Relaxed structures from a DFT study of these cases:
- an N vacancy with added 2 H near the interface of Si3N4 on the polar faces of GaN
- an N vacancy near the interface of Si3N4 on the polar faces of GaN

They can include metastable forms and reference structures, such as a clean host or a free molecule. Learned potentials proposed many of the starting structures, and made any amorphous part.

A periodic cell (Ga75H23N145Si50, charge +1), relaxed in r2SCAN:
293
Lattice="11.4786 0 0 -0.4415 11.4701 0 -0.2932 -0.2245 23.9293" pbc="T T T"
H 7.246 10.325 0.018
N 10.151 1.221 0.413
N 0.052 6.601 0.54
N 0.771 3.488 0.704
N 9.191 4.417 0.692
N 1.737 0.458 0.762
N 7.026 1.978 0.783
N 6.169 5.014 0.755
N 3.059 5.774 0.815
N 2.192 8.855 0.811
N 10.565 9.638 0.76
N 4.329 11.097 0.799
N 3.936 2.72 0.874
N 8.319 7.373 0.918
N 5.273 8.086 0.882
N 7.426 10.412 1.007
Ga 8.768 2.494 1.244
Ga 0.401 1.646 1.313
Ga 10.149 7.845 1.337
Ga 0.866 10.211 1.344
Ga 9.242 10.971 1.301
Ga 5.748 3.176 1.427
Ga 2.558 3.97 1.405
Ga 10.986 4.824 1.373
Ga 4.827 6.285 1.429
Ga 1.731 7.082 1.397
Ga 6.553 0.293 1.454
Ga 3.413 0.91 1.457
Ga 7.894 5.584 1.485
Ga 3.935 9.355 1.495
Ga 7.017 8.631 1.557
N 0.373 1.731 3.299
N 8.815 2.505 3.262
N 2.577 4.016 3.339
N 10.993 4.816 3.298
N 1.717 7.08 3.327
N 10.127 7.845 3.296
N 0.834 10.13 3.321
N 9.234 10.934 3.282
N 6.548 0.206 3.401
N 3.484 0.952 3.4
N 5.684 3.274 3.375
N 7.891 5.56 3.389
N 4.803 6.31 3.351
N 3.921 9.367 3.406
N 7.01 8.611 3.456
Ga 1.694 0.452 3.984
Ga 10.109 1.233 3.98
Ga 7.036 2 3.972
Ga 3.919 2.743 4.007
Ga 0.815 3.496 3.978
Ga 9.232 4.263 3.974
Ga 6.12 5.035 4.028
Ga 3.028 5.793 4
Ga -0.046 6.586 3.999
Ga 8.369 7.346 4.022
Ga 2.134 8.874 4.013
Ga 10.55 9.651 3.961
Ga 7.47 10.432 4.006
Ga 5.237 8.089 4.055
Ga 4.36 11.165 4.057
N 1.696 0.456 5.949
N 10.104 1.223 5.942
N 7.017 1.99 5.932
N 0.823 3.507 5.929
N 9.227 4.276 5.921
N 3.029 5.801 5.938
N -0.054 6.579 5.939
N 10.541 9.648 5.918
N 3.908 2.75 5.955
N 6.121 5.042 5.957
N 8.354 7.348 5.953
N 5.232 8.091 5.98
N 2.135 8.873 5.953
N 7.462 10.415 5.952
N 4.352 11.161 5.993
Ga 6.569 0.21 6.602
Ga 3.454 0.969 6.615
Ga 0.387 1.73 6.62
Ga 8.775 2.493 6.586
Ga 5.68 3.247 6.59
Ga 2.583 4.018 6.602
Ga 10.992 4.785 6.584
Ga 7.897 5.555 6.563
Ga 4.792 6.301 6.608
Ga 1.717 7.086 6.592
Ga 10.116 7.88 6.595
Ga 7.012 8.627 6.578
Ga 3.901 9.372 6.609
Ga 0.816 10.152 6.618
Ga 9.226 10.911 6.606
N 8.764 2.497 8.534
N 5.67 3.238 8.537
N 10.998 4.79 8.532
N 7.884 5.565 8.495
N 4.79 6.289 8.545
N 1.721 7.088 8.527
N 10.115 7.904 8.541
N 6.998 8.627 8.516
N 3.895 9.357 8.543
N 6.551 0.195 8.558
N 3.45 0.969 8.567
N 0.392 1.729 8.588
N 2.58 4.018 8.552
N 0.821 10.149 8.584
N 9.219 10.909 8.563
Ga 9.21 4.301 9.128
Ga -0.051 6.6 9.138
Ga 8.339 7.355 9.12
Ga 5.236 8.084 9.144
Ga 10.09 1.227 9.195
Ga 6.996 1.98 9.19
Ga 3.902 2.751 9.219
Ga 0.836 3.513 9.243
Ga 6.133 5.017 9.159
Ga 3.015 5.799 9.202
Ga 2.137 8.86 9.222
Ga 7.447 10.398 9.19
Ga 4.321 11.143 9.176
Ga 1.711 0.444 9.28
Ga 10.549 9.68 9.283
N 9.198 4.34 11.05
N 8.343 7.378 11.034
N 10.062 1.243 11.134
N 6.141 4.984 11.108
N 3.003 5.8 11.145
N -0.061 6.635 11.055
N 5.243 8.045 11.077
N 4.275 11.094 11.11
N 6.991 1.96 11.157
N 3.896 2.757 11.17
N 0.827 3.527 11.237
N 2.143 8.833 11.176
N 7.426 10.395 11.157
N 1.717 0.428 11.259
N 10.552 9.743 11.313
Ga 6.472 0.156 11.723
Ga 8.773 2.565 11.7
Ga 10.96 4.868 11.655
Ga 7.871 5.623 11.716
Ga 4.795 6.249 11.709
Ga 10.09 7.898 11.733
Ga 6.996 8.587 11.705
Ga 5.667 3.217 11.781
Ga 1.673 7.051 11.816
Ga 3.929 9.282 11.751
Ga 3.487 0.964 11.864
Ga 0.35 1.71 11.852
Ga 2.602 4.049 11.927
Ga 9.123 11 11.869
Ga 0.926 10.105 12.008
H 3.75 1.121 13.446
H 0.209 1.514 13.389
N 6.087 -0.011 13.555
N 8.934 2.95 13.554
N 10.788 5.2 13.586
N 8.075 5.775 13.633
N 5.004 6.094 13.607
N 9.99 7.82 13.632
N 6.974 8.28 13.596
N 1.396 7.127 13.737
N 4.049 8.678 13.742
N 2.947 4.258 13.804
N 9.01 -0.008 13.936
N 5.568 3.128 13.874
H -0.02 4.534 14.005
N 1.557 9.818 13.958
H 6.54 3.373 14.099
Si 9.144 4.572 14.084
H 4.258 9.616 14.121
Si 8.392 7.418 14.15
Si 5.484 7.605 14.194
Si -0.222 6.837 14.263
H 0.433 2.65 14.449
Si 4.549 4.641 14.363
Si 2.372 8.339 14.481
H 9.309 10.963 14.483
Si 5.579 1.321 14.584
Si 6.945 11.168 14.626
Si 8.818 1.711 14.713
N 0.539 3.391 15.147
N 7.239 1.368 15.287
Si 2.162 3.89 15.267
Si 0.883 10.594 15.254
N 1.5 0.801 15.523
N 10.655 10.631 15.675
N 9.202 4.33 15.753
N 4.633 0.451 15.921
N 10.079 1.833 15.912
N 3.34 2.722 15.875
N 5.675 7.643 15.907
N 8.457 7.853 15.861
N 6.576 10.17 15.941
N -0.387 6.792 16.017
N 4.693 4.816 16.102
Si 10.609 3.455 16.173
N 2.783 8.048 16.172
Si -0.128 0.792 16.279
Si 2.993 1.161 16.312
H 9.046 5.124 16.359
N 1.944 5.25 16.386
Si 7.022 8.579 16.444
Si 9.803 7.585 16.892
Si 4.35 7.929 16.892
N 1.278 10.027 16.902
Si 5.249 10.858 16.927
Si 4.51 3.329 16.997
H 6.399 2.06 17.1
Si 3.427 5.38 17.204
Si 0.504 5.755 17.15
Si -0.375 10.189 17.296
N 4.233 9.568 17.547
N 11.082 4.204 17.616
Si 2.495 9.175 17.626
N 5.664 2.356 17.748
H 6.822 6.048 17.825
N 10.304 8.903 17.944
N -0.165 0.303 18.003
N 2.551 1.321 17.973
N 9.412 6.434 18.088
N 4.031 6.697 18.094
N 6.802 0.111 18.197
N 3.459 3.99 18.22
N 7.06 8.752 18.157
H 1.901 0.63 18.326
H 8.757 2.148 18.545
N 0.634 6.738 18.605
Si 7.936 6.005 18.784
Si 7.337 10.35 18.879
Si 2.655 2.701 18.977
Si 10.062 3.879 19.042
N 9.623 2.202 19.079
Si 5.849 1.26 19.175
N 8.367 4.438 19.328
Si 10.317 0.669 19.4
Si 10.582 6.507 19.369
N 2.091 8.887 19.381
N 8.944 10.647 19.478
Si 10.101 9.292 19.64
Si 6.487 8.119 19.721
Si 4.272 6.294 19.797
N 4.912 -0.078 19.992
Si 1.614 7.289 19.967
N 3.872 2.278 20.094
N 1.346 3.023 20.08
N 5.441 4.929 20.124
N 10.934 4.967 20.077
N 7.504 6.865 20.245
N 2.586 5.873 20.331
N 9.922 7.761 20.326
N 4.878 7.911 20.281
N 6.607 9.746 20.32
N 6.418 2.49 20.391
Si 7.143 4.052 20.422
Si 1.126 4.655 20.616
N -0.05 9.91 20.604
Si 4.939 3.386 20.659
Si 1.684 10.126 20.656
N 2.081 0.408 20.773
Si 4.75 9.727 20.819
Si 3.755 0.769 20.894
N 10.869 0.898 21.096
H -0.442 10.723 21.103
Si 0.973 1.692 21.259
Si 8.706 7.37 21.464
N 0.715 7.338 21.599
H 0.159 8.195 21.573
N 3.121 9.901 21.727
Si 7.237 10.064 21.916
N 8.283 0.261 22.152
N 7.359 4.356 22.162
H 3.803 4.522 22.201
N 0.784 4.753 22.333
N 8.206 8.733 22.321
Si 9.71 1.247 22.445
N 4.527 3.811 22.373
N 9.552 6.019 22.371
N 5.524 10.075 22.429
H 7.478 0.784 22.516
N 4.268 0.996 22.521
N 9.934 3.029 22.47
Si -0.161 6.184 22.647
H 5.511 6.216 22.576
Si 8.944 4.407 22.846
Si 0.244 3.192 22.873
Si 5.904 4.84 22.947
Si 4.096 10.841 22.981
Si 3.386 2.393 23.054
H 2.677 5.551 23.727
H 1.962 8.634 23.718
H 10.185 9.398 23.668
H 7.973 7.312 23.836
H 5.032 7.952 23.794

A periodic cell (Ga75H23N145Si50, charge +3), relaxed in r2SCAN:
293
Lattice="11.4786 0 0 -0.4415 11.4701 0 -0.2932 -0.2245 23.9293" pbc="T T T"
H 7.14 10.409 0.034
N 0.037 6.541 0.537
N 9.975 1.275 0.632
N 6.613 2.083 0.649
N 0.719 3.418 0.654
N 9.108 4.454 0.726
N 1.664 0.429 0.85
N 6.141 5.083 0.83
N 3.042 5.743 0.802
N 2.124 8.826 0.836
N 10.49 9.657 0.808
N 4.269 11.05 0.793
N 3.989 2.659 0.948
N 8.278 7.425 0.923
N 5.22 8.103 0.897
N 7.339 10.484 1.022
Ga 8.584 2.568 1.255
Ga 2.548 3.917 1.311
Ga 10.122 7.837 1.35
Ga 0.349 1.634 1.397
Ga 10.958 4.782 1.382
Ga 1.704 7.032 1.405
Ga 0.806 10.183 1.399
Ga 9.16 10.961 1.41
Ga 6.417 0.299 1.499
Ga 3.34 0.887 1.484
Ga 7.849 5.659 1.534
Ga 4.772 6.318 1.468
Ga 3.857 9.329 1.53
Ga 6.957 8.672 1.566
Ga 5.648 3.4 1.737
N 8.669 2.513 3.235
N 0.303 1.729 3.348
N 2.531 3.993 3.284
N 10.937 4.793 3.299
N 1.673 7.058 3.332
N 10.085 7.837 3.303
N 9.166 10.928 3.345
N 6.479 0.241 3.413
N 3.424 0.943 3.429
N 7.839 5.586 3.428
N 4.753 6.319 3.385
N 3.865 9.368 3.429
N 0.777 10.109 3.361
N 6.956 8.629 3.463
N 5.632 3.31 3.57
Ga 1.633 0.434 4.018
Ga 10.027 1.247 3.994
Ga 0.777 3.497 3.989
Ga 9.168 4.272 3.985
Ga 2.977 5.767 4.005
Ga -0.093 6.571 4.006
Ga 8.328 7.373 4.048
Ga 2.08 8.852 4.041
Ga 10.5 9.638 4.001
Ga 7.4 10.438 4.043
Ga 6.969 1.996 4.082
Ga 3.82 2.73 4.062
Ga 6.083 5.106 4.128
Ga 5.185 8.1 4.084
Ga 4.288 11.164 4.094
N 10.047 1.236 5.946
N 0.786 3.509 5.933
N 9.181 4.273 5.924
N 2.99 5.791 5.943
N -0.098 6.575 5.941
N 10.496 9.648 5.944
N 1.649 0.452 5.971
N 6.97 1.988 5.998
N 3.854 2.747 5.992
N 6.084 5.06 6.025
N 8.316 7.359 5.969
N 5.193 8.096 5.999
N 2.094 8.866 5.972
N 7.408 10.422 5.973
N 4.307 11.162 6.016
Ga 6.518 0.203 6.647
Ga 3.404 0.965 6.647
Ga 0.343 1.732 6.626
Ga 8.736 2.501 6.622
Ga 5.626 3.256 6.627
Ga 2.535 4.02 6.633
Ga 10.952 4.783 6.59
Ga 7.87 5.567 6.593
Ga 4.74 6.314 6.641
Ga 1.675 7.076 6.599
Ga 10.08 7.878 6.615
Ga 6.972 8.628 6.602
Ga 3.858 9.371 6.63
Ga 0.775 10.148 6.641
Ga 9.181 10.916 6.617
N 10.969 4.79 8.533
N 7.862 5.572 8.514
N 1.692 7.082 8.528
N 6.975 8.628 8.53
N 6.516 0.193 8.585
N 3.418 0.97 8.589
N 0.362 1.73 8.591
N 8.733 2.503 8.555
N 5.635 3.243 8.562
N 2.548 4.02 8.572
N 4.758 6.296 8.568
N 10.091 7.903 8.553
N 3.869 9.358 8.556
N 0.796 10.149 8.6
N 9.19 10.912 8.568
Ga 9.186 4.309 9.138
Ga -0.076 6.598 9.145
Ga 8.318 7.36 9.137
Ga 10.063 1.229 9.201
Ga 6.964 1.981 9.2
Ga 3.868 2.751 9.235
Ga 0.803 3.514 9.249
Ga 6.108 5.024 9.167
Ga 2.986 5.802 9.213
Ga 5.215 8.091 9.156
Ga 2.113 8.851 9.22
Ga 7.421 10.399 9.198
Ga 4.285 11.141 9.194
Ga 1.68 0.447 9.294
Ga 10.522 9.68 9.286
N 8.338 7.382 11.048
N 10.046 1.248 11.133
N 9.182 4.351 11.052
N 6.13 4.989 11.113
N -0.071 6.632 11.061
N 5.243 8.055 11.085
N 4.251 11.093 11.125
N 6.969 1.957 11.161
N 3.875 2.758 11.186
N 0.807 3.53 11.241
N 2.994 5.801 11.15
N 2.139 8.817 11.166
N 7.412 10.397 11.155
N 1.7 0.435 11.281
N 10.541 9.743 11.312
Ga 6.456 0.15 11.714
Ga 8.751 2.573 11.679
Ga 10.94 4.869 11.657
Ga 7.859 5.63 11.724
Ga 4.788 6.263 11.692
Ga 10.088 7.899 11.736
Ga 6.996 8.595 11.71
Ga 5.653 3.222 11.764
Ga 1.663 7.044 11.815
Ga 3.919 9.279 11.752
Ga 3.475 0.966 11.878
Ga 0.327 1.717 11.854
Ga 2.582 4.055 11.915
Ga 9.11 11.003 11.855
Ga 0.924 10.093 11.972
H 0.157 1.565 13.396
N 6.073 -0.037 13.548
H 3.808 1.143 13.463
N 8.894 2.97 13.524
N 10.777 5.192 13.594
N 8.075 5.79 13.644
N 5.026 6.112 13.587
N 10.02 7.815 13.638
N 7.009 8.302 13.608
N 4.091 8.655 13.746
N 2.934 4.297 13.798
N 1.417 7.087 13.751
N 9 -0.01 13.89
N 5.565 3.142 13.866
N 1.662 9.774 13.882
H -0.031 4.527 13.998
H 6.539 3.398 14.077
Si 9.127 4.571 14.083
Si 8.424 7.425 14.149
H 4.277 9.605 14.105
Si 5.527 7.61 14.19
Si 4.549 4.666 14.304
Si -0.207 6.819 14.268
H 0.415 2.723 14.415
H 9.313 10.955 14.408
Si 5.601 1.326 14.545
Si 2.422 8.292 14.457
Si 6.951 11.162 14.595
Si 8.804 1.715 14.655
Si 0.97 10.56 15.14
N 0.539 3.402 15.175
N 7.243 1.366 15.252
Si 2.15 3.919 15.252
N 1.578 0.772 15.379
N 10.729 10.591 15.469
N 10.097 1.827 15.801
N 3.3 2.712 15.817
N 9.172 4.31 15.757
N 4.682 0.521 15.95
N 5.724 7.638 15.913
N 8.503 7.855 15.869
N 6.597 10.171 15.924
Si -0.08 0.785 16.02
N 4.709 4.824 16.05
N -0.359 6.761 16.031
Si 10.583 3.443 16.182
N 2.829 8.006 16.17
Si 3.002 1.141 16.263
H 9.016 5.113 16.351
Si 7.068 8.586 16.43
N 1.988 5.185 16.483
Si 4.509 3.302 16.795
N 1.314 10.016 16.817
Si 9.841 7.572 16.902
Si 4.4 7.934 16.889
Si 5.277 10.861 16.89
Si -0.36 10.197 17.114
Si 3.501 5.394 17.21
Si 0.515 5.72 17.176
H 6.637 2.579 17.531
N 4.249 9.584 17.527
N 11.052 4.212 17.621
Si 2.509 9.158 17.574
N -0.128 0.334 17.702
N 5.666 2.553 17.847
N 2.597 1.32 17.927
H 6.884 6.093 17.903
N 10.373 8.952 17.909
N 6.869 0.098 18.148
N 4.113 6.698 18.098
N 7.147 8.789 18.149
N 3.64 3.933 18.231
N 9.445 6.482 18.153
H 2.022 0.574 18.292
N 0.681 6.739 18.599
Si 7.46 10.377 18.837
Si 7.989 6.002 18.872
Si 2.603 2.667 18.997
Si 10.542 0.757 19.126
N 9.709 2.24 19.139
Si 10.084 3.921 19.078
Si 6.047 1.083 19.273
H 8.708 2.156 19.286
Si 5.044 3.425 19.357
Si 10.641 6.565 19.393
N 2.099 8.86 19.378
N 9.073 10.768 19.384
N 8.387 4.453 19.45
Si 10.16 9.4 19.588
Si 6.611 8.172 19.715
Si 4.348 6.33 19.812
N 1.28 3.04 19.922
N 5.546 4.926 20.011
Si 1.681 7.224 19.956
N 5.015 -0.065 20.07
N 3.902 2.423 20.127
N 10.947 5.031 20.101
N 6.546 2.456 20.169
N 2.694 5.883 20.317
N 7.612 6.943 20.299
N 4.998 7.953 20.259
N 6.757 9.809 20.327
N 10.056 7.895 20.356
Si 7.093 4.047 20.521
N 2.274 0.276 20.606
Si 1.121 4.556 20.578
Si 1.898 10.027 20.68
Si 0.597 0.664 20.834
Si 4.872 9.705 20.847
N -0.012 10.156 20.799
Si 3.85 0.916 20.875
Si 8.813 7.437 21.489
H 7.868 0.91 21.629
N 0.784 7.239 21.62
H 0.142 8.023 21.585
H 4.29 3.528 21.727
H -0.432 9.854 21.682
N 3.236 9.756 21.778
Si 7.364 10.096 21.95
N 8.519 0.277 22.106
N 7.303 4.419 22.211
N 0.021 1.354 22.312
N 0.767 4.563 22.302
N 9.581 6.04 22.373
N 8.357 8.804 22.366
N 5.633 10.08 22.442
N 4.284 0.894 22.534
N 9.784 3.065 22.529
H 5.369 6.185 22.569
N 4.683 3.629 22.657
Si -0.124 6.071 22.651
Si 9.757 1.302 22.796
Si 0.045 3.074 22.839
Si 8.866 4.486 22.882
Si 5.809 4.836 22.989
Si 4.126 10.724 22.987
Si 4.762 2.165 23.51
H 2.76 5.525 23.708
H 1.902 8.603 23.744
H 10.049 9.406 23.723
H 7.934 7.335 23.839
H 4.962 7.936 23.807

A periodic cell (Ga75H23N145Si50, charge +3), relaxed in r2SCAN:
293
Lattice="11.4786 0 0 -0.4415 11.4701 0 -0.2932 -0.2245 23.9293" pbc="T T T"
H 7.166 10.379 0.013
N 10.073 1.25 0.388
N 0.053 6.608 0.52
N 6.678 2.07 0.62
N 1.693 0.468 0.737
N 0.808 3.487 0.679
N 9.185 4.422 0.67
N 3.052 5.755 0.733
N 6.193 5.073 0.809
N 2.156 8.846 0.818
N 10.538 9.668 0.753
N 4.275 11.057 0.796
N 4.05 2.676 0.942
N 8.323 7.423 0.909
N 5.254 8.099 0.885
N 7.37 10.479 0.996
Ga 8.671 2.538 1.167
Ga 0.381 1.66 1.33
Ga 2.665 4.016 1.34
Ga 10.155 7.873 1.347
Ga 0.849 10.21 1.346
Ga 9.207 10.975 1.31
Ga 11.005 4.828 1.369
Ga 4.731 6.298 1.394
Ga 1.796 7.016 1.364
Ga 6.443 0.288 1.48
Ga 3.36 0.918 1.459
Ga 7.902 5.648 1.492
Ga 3.89 9.32 1.523
Ga 6.984 8.656 1.553
Ga 5.718 3.403 1.727
N 8.721 2.506 3.164
N 0.332 1.744 3.287
N 2.577 3.997 3.31
N 10.973 4.816 3.279
N 1.697 7.083 3.321
N 10.116 7.86 3.291
N 0.81 10.142 3.315
N 9.2 10.946 3.271
N 6.509 0.245 3.391
N 3.447 0.954 3.402
N 7.885 5.586 3.391
N 4.796 6.327 3.356
N 6.99 8.635 3.448
N 3.896 9.375 3.421
N 5.679 3.312 3.557
Ga 9.206 4.273 3.949
Ga 1.659 0.454 3.994
Ga 10.064 1.249 3.952
Ga 7.016 1.997 4.048
Ga 0.814 3.51 3.962
Ga 3.015 5.793 3.977
Ga -0.054 6.596 3.992
Ga 8.361 7.376 4.025
Ga 2.102 8.868 4.014
Ga 10.531 9.665 3.963
Ga 7.439 10.445 4.007
Ga 3.861 2.737 4.053
Ga 6.117 5.121 4.098
Ga 5.215 8.098 4.062
Ga 4.314 11.17 4.072
N 1.67 0.468 5.949
N 10.073 1.244 5.911
N 0.805 3.519 5.912
N 9.205 4.277 5.894
N 3.012 5.809 5.929
N -0.078 6.589 5.929
N 10.518 9.665 5.914
N 7.436 10.433 5.945
N 7.003 1.995 5.97
N 3.884 2.756 5.982
N 6.111 5.07 6.003
N 8.338 7.366 5.951
N 5.215 8.11 5.985
N 2.111 8.886 5.952
N 4.33 11.176 5.998
Ga 6.544 0.213 6.625
Ga 3.427 0.977 6.63
Ga 0.362 1.746 6.607
Ga 8.763 2.508 6.601
Ga 5.658 3.265 6.604
Ga 2.559 4.035 6.605
Ga 10.972 4.795 6.569
Ga 7.895 5.574 6.572
Ga 4.763 6.325 6.62
Ga 1.696 7.093 6.581
Ga 10.1 7.894 6.594
Ga 6.994 8.64 6.58
Ga 3.876 9.383 6.61
Ga 0.794 10.162 6.621
Ga 9.203 10.929 6.597
N 8.75 2.512 8.54
N 5.653 3.251 8.546
N 10.978 4.804 8.518
N 7.879 5.581 8.499
N 1.701 7.102 8.517
N 10.1 7.918 8.538
N 6.989 8.643 8.515
N 3.876 9.374 8.544
N 6.532 0.206 8.57
N 3.43 0.981 8.576
N 0.372 1.741 8.575
N 2.559 4.032 8.552
N 4.772 6.309 8.554
N 0.804 10.164 8.585
N 9.202 10.926 8.555
Ga 9.198 4.316 9.131
Ga 6.122 5.035 9.147
Ga -0.067 6.613 9.132
Ga 8.328 7.371 9.123
Ga 5.224 8.108 9.136
Ga 10.076 1.24 9.195
Ga 6.982 1.992 9.193
Ga 3.881 2.765 9.214
Ga 0.811 3.526 9.228
Ga 2.992 5.817 9.189
Ga 2.118 8.87 9.215
Ga 7.434 10.412 9.189
Ga 4.3 11.156 9.181
Ga 1.69 0.459 9.278
Ga 10.532 9.693 9.275
N 8.336 7.392 11.039
N 10.052 1.256 11.134
N 9.183 4.353 11.053
N 6.131 5.002 11.097
N 2.987 5.818 11.13
N -0.072 6.646 11.054
N 5.24 8.077 11.07
N 4.261 11.112 11.117
N 6.979 1.972 11.164
N 3.878 2.773 11.17
N 0.802 3.539 11.222
N 2.131 8.843 11.175
N 7.417 10.411 11.156
N 1.704 0.445 11.265
N 10.541 9.754 11.31
Ga 10.942 4.882 11.648
Ga 6.46 0.165 11.719
Ga 8.762 2.577 11.698
Ga 7.859 5.636 11.713
Ga 4.784 6.28 11.654
Ga 10.084 7.91 11.733
Ga 6.995 8.606 11.702
Ga 3.915 9.3 11.739
Ga 0.336 1.727 11.849
Ga 5.655 3.236 11.751
Ga 1.661 7.062 11.812
Ga 3.475 0.981 11.863
Ga 2.572 4.066 11.883
Ga 9.117 11.012 11.854
Ga 0.913 10.119 11.989
H 0.203 1.55 13.393
H 3.776 1.14 13.453
N 4.991 6.141 13.548
N 6.076 -0.015 13.561
N 8.935 2.958 13.555
N 10.774 5.208 13.587
N 8.062 5.783 13.638
N 9.995 7.826 13.64
N 6.985 8.306 13.604
N 1.398 7.123 13.749
N 4.047 8.697 13.746
N 2.889 4.307 13.772
N 9.008 -0.002 13.931
N 5.542 3.164 13.877
H -0.04 4.536 13.994
N 1.56 9.818 13.961
H 6.508 3.44 14.096
Si 9.132 4.579 14.086
Si 8.398 7.421 14.147
H 4.25 9.643 14.107
Si 5.486 7.633 14.17
Si 4.494 4.706 14.263
Si -0.224 6.834 14.265
H 0.381 2.68 14.444
Si 2.376 8.339 14.475
H 9.303 10.959 14.467
Si 5.604 1.343 14.563
Si 6.948 11.171 14.617
Si 8.817 1.714 14.703
N 0.503 3.402 15.163
Si 2.115 3.914 15.231
Si 0.873 10.584 15.248
N 7.241 1.375 15.279
N 1.491 0.791 15.527
N 10.647 10.625 15.686
N 3.275 2.714 15.798
N 9.181 4.335 15.763
N 10.067 1.828 15.918
N 5.683 7.641 15.891
N 8.472 7.836 15.872
N 6.588 10.176 15.948
N 4.669 0.533 15.973
N 4.622 4.892 15.991
N -0.381 6.766 16.032
Si 10.573 3.452 16.197
N 2.795 8.025 16.185
Si -0.139 0.792 16.264
Si 2.985 1.154 16.293
H 9.009 5.13 16.363
Si 7.034 8.567 16.422
N 1.94 5.18 16.472
Si 4.515 3.36 16.711
Si 9.81 7.561 16.91
Si 4.371 7.93 16.884
N 1.284 10.023 16.9
Si 5.26 10.863 16.91
Si 3.45 5.4 17.183
Si 0.487 5.735 17.174
Si -0.366 10.186 17.295
H 6.656 2.473 17.395
N 4.246 9.58 17.536
Si 2.508 9.171 17.609
N 5.718 2.716 17.694
N 11.065 4.183 17.651
H 6.883 6.002 17.851
N -0.136 0.314 18.008
N 2.57 1.293 17.968
N 10.327 8.894 17.954
N 9.437 6.418 18.134
N 4.079 6.677 18.095
N 7.079 8.711 18.147
N 6.864 0.064 18.199
H 1.829 0.656 18.246
N 3.629 3.921 18.205
N 0.65 6.737 18.616
Si 7.97 5.959 18.842
Si 7.406 10.272 18.865
Si 2.692 2.633 18.99
N 9.639 2.194 19.118
Si 10.068 3.867 19.082
Si 5.127 3.355 19.242
H 8.633 2.189 19.284
Si 10.338 0.655 19.387
Si 10.614 6.5 19.403
N 2.147 8.883 19.376
Si 6.131 0.932 19.459
N 8.409 4.436 19.466
N 8.985 10.626 19.494
Si 10.166 9.282 19.648
Si 6.519 8.087 19.715
Si 4.326 6.248 19.79
Si 1.655 7.287 19.946
N 5.545 4.86 19.985
N 4.974 -0.137 20.11
N 3.984 2.382 20.09
N 6.58 2.422 20.093
N 1.396 3.001 20.083
N 11.006 4.953 20.119
N 2.615 5.836 20.27
N 7.537 6.865 20.274
N 4.914 7.855 20.293
N 6.637 9.712 20.318
N 9.973 7.767 20.356
Si 7.105 4.013 20.516
Si 1.212 4.664 20.54
N 0.03 9.923 20.591
Si 1.76 10.127 20.657
N 2.204 0.439 20.8
Si 3.868 0.907 20.915
Si 4.758 9.609 20.876
N 10.903 0.864 21.125
H -0.386 10.69 21.139
Si 0.992 1.64 21.209
Si 8.736 7.376 21.467
N 0.771 7.331 21.598
H 0.261 8.218 21.58
H 4.453 3.481 21.659
N 3.132 9.802 21.759
Si 7.257 10.019 21.92
N 8.27 0.266 22.089
N 7.388 4.306 22.199
N 0.894 4.767 22.34
N 8.26 8.736 22.334
Si 9.715 1.227 22.45
N 10.012 3.037 22.441
N 9.586 6.011 22.351
H 7.475 0.76 22.505
N 4.367 0.895 22.543
H 5.54 6.161 22.52
N 5.545 9.979 22.451
N 4.76 3.608 22.617
Si -0.166 6.255 22.658
Si 8.972 4.417 22.836
Si 0.254 3.156 22.895
H 1.756 4.977 22.905
Si 5.891 4.804 22.982
Si 4.082 10.707 22.993
Si 4.819 2.172 23.514
H 1.954 8.618 23.727
H 10.154 9.417 23.663
H 7.972 7.36 23.828
H 4.991 7.957 23.796
